Simulation summary

[HISS] Pt3Cu2 (space group R-3m): volume = 14.0 Å³/atom
[PET-OMat-S (machine-learned potential)] NiAs-type IrSn: formation energy = -0.23 eV/atom
[HSE] Ni2C (space group P63/mmc): density of states within about 0.4 eV of the Fermi level = 0.171 states/eV per atom
[HSE] ZnSiSbAs (space group Pc), 2 + 2 superlattice: density = 4.929 g/cm³, mean distance to the nearest neighbour = 2.444 Å, lattice constant a = 7.043 Å, lattice constant b = 8.292 Å, lattice constant c = 7.040 Å, β of the conventional cell = 108.0 °
[PET-OMAD-S+D3(BJ) (machine-learned potential)] In2SeSH2 (space group P1), 1 + 1 superlattice (remark: doubtful: it relaxed to a cell whose proportions differ from the given one's by over 8%): bulk modulus = 19 GPa
[r²SCAN] Mn2Co4AlGe (space group P4/mmm), 1 + 1 superlattice: volume = 11.5 Å³/atom
[SevenNet-l3i5 (machine-learned potential)] BaSrAu2Si2 (space group P-6m2), 2 + 2 superlattice: volume = 26.5 Å³/atom
[r²SCAN] LaAuO3 (space group Ama2): formation energy = -2.14 eV/atom
[WC] AuAlSn (space group P42/mmc), 1 + 1 superlattice: density of states within about 0.4 eV of the Fermi level = 0.288 states/eV per atom, shear modulus (Hill average) = 16.90 GPa, Young's modulus (Hill average) = 47.54 GPa, Poisson's ratio (Hill average) = 0.407, longitudinal speed of sound in a polycrystal = 3.534 km/s, transverse speed of sound in a polycrystal = 1.400 km/s
[MACE-MPA-0 (machine-learned potential)] BaMgCoGa2 (space group P4/mmm): bulk modulus = 57 GPa
[PBEsol+SOC] Ba2Mg4CoPt (space group Amm2), 1 + 1 superlattice: net magnetic moment = 0.04 μB/atom
[AM05] Cr6SnGe (space group P-6m2), 1 + 1 superlattice: density of states within about 0.4 eV of the Fermi level = 1.248 states/eV per atom
[SCAN] Ca2SiGeO6 (space group Fm-3m), 1 + 1 superlattice (remark: doubtful): hole mass (harmonic mean over directions) = 0.907 m_e
[r²SCAN] HfZrCSi (space group Pm): mean distance from Zr to its 2 nearest neighbours = 2.305 Å
[r²SCAN+D3(BJ)] Ni3GaTe2, 2D form, two layers, turned 180°, Te over Ni: work function = 4.37 eV
[optB86b-vdW] Pt2Mo-type MoNi2 (space group Immm): volume = 12.1 Å³/atom